Computed values

When Ti_Ca in Pd4Mg8Ca (space group C2/m) (1 in 4) is calculated with r2SCAN, the density of states N(E) averaged over approximately EF ± 0.4 eV is 0.406 states/eV per atom, the near-EF spin polarization is 3.51 %, the total spin magnetic moment of the cell is 2.757 Bohr magnetons and the largest atomic spin magnetic moment is 1.855 Bohr magnetons. When In_Sn in SnGe4 (space group I41/a) (1 in 6) is calculated with rev-vdW-DF2, the density of states N(E) averaged over approximately EF ± 0.4 eV is 0.156 states/eV per atom. When Sn2Ag5Pd (space group P3m1) is calculated with HSE06, the density of states N(E) averaged over approximately EF ± 0.4 eV is 0.281 states/eV per atom. We ran HSE06 on V_Pd^{0} (next to 2 Mg, 2 Mo and 8 Pd) in Pd6MoMg (space group P4/mmm) (32-atom cell) and found that its density of states N(E) averaged over approximately EF ± 0.4 eV is 0.356 states/eV per atom. When Fe_Nb in L12 Ir3Nb (1 in 8) is calculated with HSE06, the density of states N(E) averaged over approximately EF ± 0.4 eV is 0.284 states/eV per atom, the near-EF spin polarization is 5.49 %, the total spin magnetic moment of the cell is 4.837 Bohr magnetons and the largest atomic spin magnetic moment is 3.824 Bohr magnetons. We ran r2SCAN+D3(BJ) on N_Se (site 1 of 2) in NbSe2 (space group P63/mmc) (3.12% N) (remark: doubtful: the cells may differ in a second way, such as a distortion that only some of them made, so their differences needn't come from the stated change) and found that its density of states N(E) averaged over approximately EF ± 0.4 eV is 0.544 states/eV per atom. We ran HSE06 on Sn2Pt5 (space group P4/mmm) and found that its density of states N(E) averaged over approximately EF ± 0.4 eV is 0.179 states/eV per atom, its arithmetic mean of the Voigt and Reuss shear moduli is 69.34 GPa, its Young's modulus E in the Hill approximation is 186.0 GPa, its elastic stiffness c11 is 260.4 GPa, its elastic stiffness c12 is 153.9 GPa and its elastic stiffness c13 is 169.4 GPa. When IrRu4 (space group R-3m) is calculated with r2SCAN+SOC, the density of states N(E) averaged over approximately EF ± 0.4 eV is 0.963 states/eV per atom. We ran r2SCAN on N_i^{0} in Fe2Nb2Y (space group I4/mmm) (25-atom cell) and found that its density of states N(E) averaged over approximately EF ± 0.4 eV is 0.705 states/eV per atom. We ran PBEsol on V_Ga^{0} in AlGa4CuO8 (space group F-43m) (28-atom cell) (remark: doubtful: a missing or small moment may come from starting with too little spin, or none) and found that its density of states N(E) averaged over approximately EF ± 0.4 eV is 0.440 states/eV per atom. We ran HSE06 on NiCuSrP2 (space group I-4m2) and found that its density of states N(E) averaged over approximately EF ± 0.4 eV is 0.234 states/eV per atom. When NbTaC2 (space group R3m) is calculated with AM05, the density of states N(E) averaged over approximately EF ± 0.4 eV is 0.347 states/eV per atom. We ran PBEsol on V_Ru^{0} (next to 6 Sn and 3 U) in SnRuU (space group P31m) (27-atom cell) and found that its density of states N(E) averaged over approximately EF ± 0.4 eV is 1.925 states/eV per atom, its near-EF spin polarization is 59.61 %, its total spin magnetic moment of the cell is 13.07 Bohr magnetons and its largest atomic spin magnetic moment is 1.542 Bohr magnetons. When a neutral Ta interstitial in TaZrS4 (space group P2/m) (24-atom cell) is calculated with v2-sregTM, the density of states N(E) averaged over approximately EF ± 0.4 eV is 0.494 states/eV per atom. We ran PBEsol on a neutral La interstitial in LaPt3Sn (space group P4mm) (30-atom cell) and found that its density of states N(E) averaged over approximately EF ± 0.4 eV is 0.472 states/eV per atom. When Sb_Te (site 1 of 2) in Pt5S2Se6Te2 (space group P1) (1 in 4) is calculated with r2SCAN+D3(BJ), the density of states N(E) averaged over approximately EF ± 0.4 eV is 0.213 states/eV per atom.